Simulation summary

Formula, Symmetry, Case, Functional, Result, measured
rhombohedral In3Al2P3As2, R3m, -, HSE, lattice constant a 4.107 Å; lattice constant c 50.45 Å; density 4.334 g/cm³; mean distance to the nearest neighbour 2.484 Å; shortest distance from In to its first shell of neighbours 2.532 Å; longest distance from In to its first shell of neighbours 2.626 Å, -
rhombohedral RbYIn2F6, R3, at p = 6 GPa, GGA-PBEsol, lattice constant a 6.471 Å; lattice constant c 14.05 Å; density 5.066 g/cm³; mean distance to the nearest neighbour 2.262 Å; shortest distance from F to its first shell of neighbours 2.123 Å; longest distance from F to its first shell of neighbours 2.384 Å, -
orthorhombic Ge7C3, Imm2, -, r²SCAN, lattice constant a 3.519 Å; lattice constant b 3.548 Å; lattice constant c 25.34 Å; density 5.716 g/cm³; mean distance to the nearest neighbour 2.119 Å, -
tetragonal Li2MgZnSb2, P-4m2, -, r²SCAN, lattice constant a 4.590 Å; lattice constant c 6.497 Å; density 4.211 g/cm³; mean distance to the nearest neighbour 2.799 Å, -
tetragonal GaAl4N2P3, I-4m2, biaxially strained by +0.8% in the (001) plane, r²SCAN, lattice constant a 3.608 Å; lattice constant c 24.36 Å; density 3.127 g/cm³; mean distance to the nearest neighbour 2.127 Å; shortest distance from Ga to its first shell of neighbours 2.298 Å; longest distance from Ga to its first shell of neighbours 2.298 Å, -
tetragonal Sc2InAlC, P4/mmm, -, r²SCAN, lattice constant a 4.609 Å; lattice constant c 4.003 Å; density 4.760 g/cm³; mean distance to the nearest neighbour 2.333 Å, -
TaCr2, Fd-3m, -, r²SCAN, lattice constant a 6.894 Å; density 11.55 g/cm³; mean distance to the nearest neighbour 2.578 Å, "a = 6.961 Å (MgCu2 type (C15), low-temperature form, X-ray diffraction); TaCr2 (phase not stated): density 11.23 g/cm³ (X-ray density)"
orthorhombic V3W, Cmcm, -, r²SCAN, lattice constant a 6.052 Å; lattice constant b 8.545 Å; lattice constant c 4.295 Å; density 10.07 g/cm³; mean distance to the nearest neighbour 2.589 Å, -
NbSn2S2Se4, P3m1, -, r²SCAN+rVV10, lattice constant a 3.669 Å; lattice constant c 18.35 Å; density 5.513 g/cm³; mean distance to the nearest neighbour 2.627 Å, -
monoclinic Rb2SrCd2S4, C2/m, biaxially strained by -2% in the (001) plane, r²SCAN, lattice constant a 15.91 Å; lattice constant b 4.181 Å; lattice constant c 8.058 Å; density 4.011 g/cm³; mean distance to the nearest neighbour 2.761 Å; shortest distance from Rb to its first shell of neighbours 3.432 Å, -
cubic WSe3, Im-3, -, r²SCAN, lattice constant a 8.947 Å; density 7.804 g/cm³; mean distance to the nearest neighbour 2.482 Å; mean distance from W to its 6 nearest neighbours 2.482 Å, -
orthorhombic AuBiOTe, Cmme, at p = 4.5 GPa, HSE, lattice constant a 5.658 Å; lattice constant b 5.706 Å; lattice constant c 10.20 Å; density 11.08 g/cm³; mean distance to the nearest neighbour 2.492 Å; shortest distance from O to its first shell of neighbours 2.341 Å, -